- MgO: MgO with 2 B, 1 C and 2 O added, and 2 Mg removed, structure 004ffe: PBEsol energy relative to the starting structure -0.30 eV
- Na8AuSc7O16 (C2/m): DFT-r2SCAN ρ 4.16 g cm⁻³, decomposition energy ΔEd (compound minus competing phases) 38 meV per atom